Calculated properties

| compound | space group | theory | g(E_F) [per eV per atom] |
|---|---|---|---|
| Y2Pd6P3 | P-62m | r2SCAN | 0.40 |
| cubic YMg2 | Fd-3m, no. 227 | r2SCAN | 0.96 |
| orthorhombic YAg3Ga | Pmmn, no. 59 | r2SCAN | 0.37 |
| rhombohedral K3Ce3MgSe8 | R-3m, no. 166 | r2SCAN+rVV10 | 0.94 |
| rhombohedral PdPtTe3 | R-3m, no. 166 | r2SCAN+rVV10 | 0.31 |
| tetragonal Ni4BP | P4/mmm, no. 123 | r2SCAN | 0.49 |
| tetragonal ordered YPt2Ge1.5Si0.5 | P-4m2, no. 115 | r2SCAN | 0.46 |
| hexagonal Hf3Ir2AuAl3 | P-62m, no. 189 | r2SCAN | 0.17 |
| orthorhombic Pd3Pt | Cmmm, no. 65 | r2SCAN | 1.46 |
| rhombohedral Sc4Co2Ni | R-3m, no. 166 | r2SCAN | 0.55 |
| orthorhombic La2FeIr2 | Immm, no. 71 | r2SCAN | 0.67 |
| monoclinic RhBi3Te | P2_1/m, no. 11 | r2SCAN+rVV10 | 0.51 |
| monoclinic Ba5Al2Ge7 | C2/m, no. 12 | r2SCAN | 0.32 |
| tetragonal Sr4InS5 | I4, no. 79 | r2SCAN+rVV10 | 0.15 |
| tetragonal TiPt5Ga | P4/mmm, no. 123 | r2SCAN | 0.34 |
| tetragonal Ba5SnI4 | I4/m, no. 87 | r2SCAN+rVV10 | 0.43 |
| trigonal WCrAl | P3m1, no. 156 | r2SCAN | 0.087 |
| La2Ni2Zn | Immm | r2SCAN | 0.77 |
| tetragonal Fe3Rh4Si | I4/mmm, no. 139 | r2SCAN | 0.48 |
| triclinic Y6AuBr10 | P-1, no. 2 | r2SCAN+rVV10 | 0.32 |
| Ti5In | P-62m | r2SCAN | 0.75 |
| Ni3Rh | C2/m | r2SCAN | 1.02 |
| monoclinic Ca2Pd3Ga9 | C2/c, no. 15 | r2SCAN | 0.15 |
| TaMo6 | I4/mmm | r2SCAN | 0.39 |
| tetragonal BaCaMg | P4/nmm, no. 129 | r2SCAN | 0.86 |
| tetragonal RhPd3Cu2 | P4/mmm, no. 123 | r2SCAN | 0.57 |
| hexagonal Sr3Zn3Bi | P6_3/m, no. 176 | r2SCAN | 0.39 |
| tetragonal SrRuIrGa2 | I-4m2, no. 119 | r2SCAN | 0.56 |
| Li2YMnSe4 | P2/m | r2SCAN | 0.23 |
| rhombohedral Mg4Pd5Sn6 | R3m, no. 160 | r2SCAN | 0.39 |
| ZrCrB4 | Cmmm | r2SCAN | 0.22 |
| Sc4BiAsSe2 | P2/m | r2SCAN | 0.48 |